| formula | space group | functional | result |
|---|---|---|---|
| C4H12CuN10O8 | P21/c, No. 14 | r2SCAN+rVV10 | net magnetic moment 0.0 μB per atom |
| CuZrHf2 | P4/mmm, No. 123 | r²SCAN | permittivity at 633 nm (ε1) -4.2; permittivity at 633 nm (ε2) 23 |
| Cs2KPuBr6 | Fm-3m | r2SCAN+rVV10 | distance to the next valence band of its spin 0.23 eV; distance to the valence top of the other spin 1.95 eV |
| Cs2RbKF4 | P2/m | HSE06 | calculated least direct gap 7.53 eV; calculated band gap with spin-orbit coupling 7.45 eV |
| PaOBr | R-3m, No. 166 | r2SCAN+rVV10 shifted to the HSE06 gap | refractive index at long wavelengths 3.49; electronic permittivity 12.2; refractive index at 589 nm 2.78; birefringence at long wavelengths 0.627; birefringence at 589 nm 2.222; onset of direct absorption at 1 per μm 1.06 eV |
| C18H19NO2 | P-1, No. 2 | HSE06 | calculated band gap 4.2 eV |
| YPSe4 | P-1 | r2SCAN+rVV10 | energy above hull 0.0 meV/atom; cohesive energy 4.10 eV/atom; density 4.47 g/cm³ |
| CdPb2I6 | P-31m, No. 162 | r2SCAN+rVV10 | electron density of states mass 1.1 m_e; effective density of conduction states at 300 K 2.9e+19 per cm³; distance to the next conduction band 0.42 eV; hole mass 1.1 m_e; hole density of states mass 1.7 m_e; effective density of valence states at 300 K 5.7e+19 per cm³ |
| Bi2InBa7O2 | I4/mmm, No. 139 | r2SCAN+rVV10 | mean Bader basin volume (Ba) 29.9 Å³; mean Bader basin volume (In) 56.9 Å³; mean Bader basin volume (Bi) 61.7 Å³; mean Bader basin volume (O) 17.0 Å³ |
| Nb3As2 | P4/m, No. 83 | r²SCAN | mean Bader basin volume (Nb) 15.3 Å³; mean Bader basin volume (As) 20.2 Å³ |
| AgCu5 | Cmmm, No. 65 | r²SCAN | formation energy 0.1 eV per atom |
| C7H9NO | Pc, No. 7 | r2SCAN+rVV10 | field gradient Vzz (O) 14.5 ×10²¹ V/m²; field gradient's asymmetry (O) 0.60; quadrupole coupling size (O) 9.01 MHz; highest NQR line (O) 2.54 MHz; field gradient Vzz (N) -7.88 ×10²¹ V/m²; field gradient's asymmetry (N) 0.28 |
| CoMgSrF6 | P-31c, No. 163 | r2SCAN+U shifted to the HSE06 gap | refractive index at 589 nm (across c) 1.44; refractive index at 589 nm (along c) 1.43 |
| Rb2BiInTe4 | I-42m | r2SCAN+rVV10 | hole mass (in the ab plane) 1.1 m_e; hole mass (along c) 0.26 m_e |
| GaPd2Sr5 | I4/mcm, No. 140 | r²SCAN | quadrupole coupling size (Ga) 0.351 MHz; highest NQR line (Ga) 0.175 MHz |
| YMgCo4 | F-43m | r²SCAN | electrons per atom (filled shells, Y 4d) 2.7; band centre from the Fermi level (filled shells, Y 4d) -2.59 eV; electrons per atom (filled shells, Co 3d) 7.8; band centre from the Fermi level (filled shells, Co 3d) -2.56 eV |